First-principles data

crystal	space group	system	functional	result
tin telluride Sn5Te7	P-3m1	Sb replacing Sn (site 3 of 3), 5% Sb	rVV10	density of states N(E) averaged over approximately EF ± 0.4 eV 0.601 states/eV per atom
Hf2MoGa5 intermetallic	I4/mmm	neutral antisite Ga on the Hf sublattice, 32-atom cell	r2SCAN+SOC	density of states N(E) averaged over approximately EF ± 0.4 eV 0.435 states/eV per atom
WRuCuNi intermetallic	Pmmm	-	MACE-MPA-0 (machine-learned potential)	Debye characteristic temperature from elastic data 388.9 K
TiNbVIr intermetallic	F-43m	(110) surface, 6.5 Å film	LDA	workfunction 4.20 eV
indium bismuth telluride InBiTe2	R3m	(11-20) surface, 11.0 Å film	r²SCAN	surface energy σ 0.28 J/m^2
niobium oxide Nb2O3	C2/c	(100) surface, 8.2 Å film	GGA-PBEsol	workfunction 4.08 eV
ordered In0.6Ga0.4P0.6Sb0.4	Cm	Hg replacing Ga (next to 2 P and 2 Sb), 1 in 6	LDA	theoretical E_LUMO − E_HOMO 0.000 eV
H6AlO4I	C2/c	S replacing I, 1 in 4	r2SCAN+D3(BJ)-ATM	net spin magnetic moment per cell 1 μ_B; largest local spin magnetic moment μ_spin 0.606 μ_B
barium iridium oxide Ba2IrO4	I4/mmm	-	HSE12s	density of states N(E) averaged over approximately EF ± 0.4 eV 0.387 states/eV per atom
WTa4Nb2 intermetallic	Cm	-	PET-MAD-S 1.6 (machine-learned potential)	speed of sound (shear waves, polycrystal) 1.571 km/s; Debye characteristic temperature from elastic data 202.2 K
hafnium tantalum silicide Hf2TaSi2	P4/mbm	-	r2SCAN+rVV10	theoretical band-gap energy 0.00 eV
Rb2MnBr4	I4/mmm	Cl substituting for Br (next to 1 Mn), 1 in 16	r2SCAN+rVV10	net spin magnetic moment per cell 0.000 μ_B; largest local spin magnetic moment μ_spin 4.523 μ_B